DFT results

At the HSE06 hybrid DFT level, a (110)-oriented surface of wolframite-type MgMoO₄ (3.6 Å slab) shows a ⟨d_NN⟩ of 1.793 Å, a film thickness measured between the outermost atomic centers of 3.313 Å and a shortest interatomic distance d_min of 1.748 Å.

According to HSE06 hybrid DFT, a (100)-oriented surface of AsIn₃SSe₂ in Pmn2₁ (6.2 Å slab) has a ⟨d_NN⟩ of 2.495 Å, a film thickness measured between the outermost atomic centers of 6.867 Å and a shortest interatomic distance d_min of 2.379 Å.

At the HSE06 hybrid DFT level, a (100)-oriented surface of Bi₂SSe₂ in Pnma (11.5 Å slab) shows a ⟨d_NN⟩ of 2.689 Å, a film thickness measured between the outermost atomic centers of 11.38 Å and a shortest interatomic distance d_min of 2.635 Å.

At the r2SCAN meta-GGA level, a (100)-oriented surface of B₂CoMo₂ in Immm (7.9 Å slab) shows a ⟨d_NN⟩ of 2.046 Å, a film thickness measured between the outermost atomic centers of 6.226 Å and a shortest interatomic distance d_min of 1.643 Å.

At the HSE06 hybrid DFT level, a (010)-oriented surface of Al₃GaInP₅ in Imm2 (7.8 Å slab) shows a ⟨d_NN⟩ of 2.357 Å, a film thickness measured between the outermost atomic centers of 6.557 Å and a shortest interatomic distance d_min of 2.326 Å.

According to r2SCAN meta-GGA, a (010)-oriented surface of Mo₂V in Cmcm (13.0 Å slab) has a ⟨d_NN⟩ of 2.628 Å, a film thickness measured between the outermost atomic centers of 10.86 Å and a shortest interatomic distance d_min of 2.606 Å.

According to r2SCAN+D3(BJ), a sheet of PtTa2S4Se2 in C2/m (1 layer) has a ⟨d_NN⟩ of 2.425 Å, a thickness between the outermost atoms of 3.515 Å, a unit-cell parameter a of 3.315 Å and a b of 18.43 Å.

According to r2SCAN meta-GGA, a (110)-oriented surface of Co₄Ni₄Pt in I4/mmm (10.6 Å slab) (remark: doubtful: the run may have ended in a false, metastable or unconverged electronic or spin state) has a ⟨d_NN⟩ of 2.418 Å and a shortest interatomic distance d_min of 2.372 Å.

At the r2SCAN meta-GGA level, the (001) surface of SrLaSi3 in Cmcm (14.1 Å film) shows a ⟨d_NN⟩ of 2.698 Å, a film thickness measured between the outermost atomic centers of 12.68 Å and a shortest interatomic distance d_min of 2.328 Å.

At the r2SCAN meta-GGA level, a (100)-oriented surface of ordered Sr₀.₇Ca₀.₃ in P1̄ (11.1 Å slab) shows a ⟨d_NN⟩ of 3.988 Å, a film thickness measured between the outermost atomic centers of 10.35 Å and a shortest interatomic distance d_min of 3.736 Å.

At the r2SCAN meta-GGA level, a (001)-oriented surface of IrSnY in Pnma (8.0 Å slab) shows a ⟨d_NN⟩ of 2.720 Å, a film thickness measured between the outermost atomic centers of 6.539 Å and a shortest interatomic distance d_min of 2.668 Å.

According to DFT (PBEsol), a (110) surface slab of GaV₂ (thickness ~11 Å, Al replacing the outermost Ga atoms) has a ⟨d_NN⟩ of 2.506 Å, a thickness between the outermost atoms of 9.271 Å and a distance from a substituted site to the nearest host atom in the film of 2.663 Å.

At the r2SCAN meta-GGA level, a (010)-oriented surface of B₂Co₂Nb in Cmc2₁ (4.7 Å slab) shows a ⟨d_NN⟩ of 1.992 Å, a film thickness measured between the outermost atomic centers of 3.133 Å and a shortest interatomic distance d_min of 1.809 Å.

At the r2SCAN meta-GGA level, a (101)-oriented surface of Ge₂Y₃ in P4/mbm (7.3 Å slab) shows a ⟨d_NN⟩ of 2.773 Å, a film thickness measured between the outermost atomic centers of 6.415 Å and a shortest interatomic distance d_min of 2.534 Å.

At the r2SCAN meta-GGA level, the (001) surface of SrReO3 in C2/m (12.5 Å film) shows a ⟨d_NN⟩ of 1.996 Å, a film thickness measured between the outermost atomic centers of 10.87 Å and a shortest interatomic distance d_min of 1.756 Å.

At the HSE06 hybrid DFT level, a (010)-oriented surface of Al₂As₃B in Imm2 (11.4 Å slab) shows a ⟨d_NN⟩ of 2.224 Å, a film thickness measured between the outermost atomic centers of 9.601 Å and a shortest interatomic distance d_min of 2.101 Å.

At the r2SCAN meta-GGA level, the (11-20) surface of SrRuNiO6 in P312 (10.0 Å film) shows a ⟨d_NN⟩ of 1.877 Å, a film thickness measured between the outermost atomic centers of 10.71 Å and a shortest interatomic distance d_min of 1.662 Å.

At the HSE06 hybrid DFT level, a (100)-oriented surface of AlIn₂N₃ in I4̄m2 (10.1 Å slab) shows a ⟨d_NN⟩ of 1.992 Å, a film thickness measured between the outermost atomic centers of 8.650 Å and a shortest interatomic distance d_min of 1.833 Å.

At the r2SCAN meta-GGA level, a (001)-oriented surface of RuV₃ in Cmcm (8.4 Å slab) shows a ⟨d_NN⟩ of 2.511 Å, a film thickness measured between the outermost atomic centers of 6.207 Å and a shortest interatomic distance d_min of 2.501 Å.

According to DFT (PBEsol), a (001) surface slab of AsRu₆Ti₅ (film thickness ~13 Å, plane indexed on the ordered lattice, V replacing the outermost Ti atoms) has a ⟨d_NN⟩ of 2.551 Å, a thickness between the outermost atoms of 10.68 Å and a distance from a substituted site to the nearest host atom in the film of 2.574 Å.

At the r2SCAN meta-GGA level, the (010) surface of Pb2Sn2SeTe3 in C2/m (6.7 Å film) shows a ⟨d_NN⟩ of 2.960 Å, a film thickness measured between the outermost atomic centers of 4.585 Å and a shortest interatomic distance d_min of 2.756 Å.

According to r2SCAN meta-GGA, the (110) surface of W3MoN4 in Pmn21 (8.1 Å film) has a ⟨d_NN⟩ of 2.085 Å, a film thickness measured between the outermost atomic centers of 6.843 Å and a shortest interatomic distance d_min of 2.024 Å.

According to DFT (PBEsol), a (001)-oriented surface of AmP in Fm3̄m (11.2 Å slab) has a ⟨d_NN⟩ of 2.790 Å, a film thickness measured between the outermost atomic centers of 8.392 Å and a shortest interatomic distance d_min of 2.786 Å.

At the r2SCAN meta-GGA level, the (110) surface of HfZr4N in P-1 (3.7 Å film) shows a ⟨d_NN⟩ of 2.303 Å, a film thickness measured between the outermost atomic centers of 2.821 Å and a shortest interatomic distance d_min of 2.147 Å.